{"formula": "MnRe2O8", "sg": "P-3m1", "case": "biaxially strained by +1.5% in the (0001) plane, cell otherwise fixed", "xc": "DFT-HSE06", "remark": "not the ground state", "highest spin moment of any atom [Bohr magnetons]": 4.391}
{"formula": "C12H11Cl3CoN6", "sg": "P-1", "case": "pressure: 1 GPa", "xc": "DFT (LDA)", "highest spin moment of any atom [Bohr magnetons]": 2.465}
{"formula": "Li2NiBr5", "sg": "Cm", "case": "biaxially strained by +1.6% in the (010) plane, cell otherwise fixed", "xc": "DFT-HSE06", "highest spin moment of any atom [Bohr magnetons]": 1.004}
{"formula": "InSnCrCl6", "sg": "P3", "case": "strained +4.5% in shear between [1-100] and [11-20]", "xc": "TASK", "highest spin moment of any atom [Bohr magnetons]": 2.957}